Within HSE, RhBaO6Br (P312) is found to have a Debye temperature Θ_D from the average sound velocity of 399.5 K.

Within GGA-PBEsol, the Ru-Pt-Cu-Al compound Ru4PtCu3Al8 (Amm2) is found to have a ΔE_f of -0.60 eV/atom.

Within HSE12s, magnesium silver hafnium selenide (MgAg2HfSe4) (I-4) (remark: without LO-TO splitting) is found to have a highest-frequency Γ mode without LO–TO splitting of 268 cm⁻¹.

Within WC, copper zinc oxide (CuZnO2) (P3m1) is found to have a calculated energy gap of 0.00 eV.

ZrW3S6Te2 (Imm2) (under uniaxial strain of -2% in the [001] direction) was studied in r2SCAN+rVV10, where its density of electronic states g(E) within roughly 0.4 eV on either side of the Fermi level equals 0.389 states/eV per atom.

potassium iridium sulfide (KIrS2) (P-3m1) was studied in GGA-PBEsol, where its static dielectric constant equals 10.7.

Within PET-OMat-S (machine-learned potential), the Ti-Nb-Co compound Ti3NbCo4 (R-3m) is found to have a V/N of 13.5 Å³/atom.

the Ti-W-Mo-Co compound TiWMoCo (Imm2) (keeping the TiNbMoCo lattice) was studied in r2SCAN+rVV10, where its magnetic moment equals 0.40 μB/atom.

Within r²SCAN, the Fe-Ir-Ga compound FeIr3Ga4 (Im-3m) is found to have a V/N of 13.4 Å³/atom.

RhCo4Ga5 (P4/mmm) (-1% uniaxial strain along [001]) was studied in r²SCAN, where its magnetic moment equals 0.17 μB/atom.

Within PET-OMat-S (machine-learned potential), ZrSrSeO6 (P312) is found to have a K_0 of 90 GPa.

copper niobium oxide (CuNbO3) (P21/c) ((100) biaxial strain, ε = +0.8%) was studied in r²SCAN, where its absorption edge at α = 10 μm⁻¹ equals 1.534 eV, its reflectivity at 589 nm equals 32.71 %, its refractive index at 589 nm equals 2.994, its optical extinction coefficient at a wavelength of 589 nm equals 1.359, its refractive index at 193 nm equals 2.041 and its optical extinction coefficient at a wavelength of 193 nm equals 1.462.

Within LDA, Cs4Au2PBi (Amm2) is found to have a calculated direct band gap of 1.057 eV.

the Ni-Co-Ag-Cu compound NiCo3Ag3Cu (P-4m2) was studied in LDA, where its density of electronic states g(E) within roughly 0.2 eV on either side of the Fermi level equals 1.159 states/eV per atom, its degree of spin polarisation around E_F equals -72.51 % and its largest on-site spin moment equals 1.641 Bohr magnetons.

Within HSEsol, the Mn-Co-Pt-Ni compound Mn3Co2PtNi2 (Fmm2) ((001) biaxial strain, ε = -2.4%) (remark: doubtful: the run may have ended in a false, metastable or unconverged electronic or spin state) is found to have a density of electronic states g(E) within roughly 0.4 eV on either side of the Fermi level of 0.309 states/eV per atom and a largest on-site spin moment of 3.929 Bohr magnetons.

CCl3F3Ge (C2/m) (+1% uniaxial strain along [100]) was studied in r2SCAN+rVV10+SOC, where its V/N equals 21.1 Å³/atom.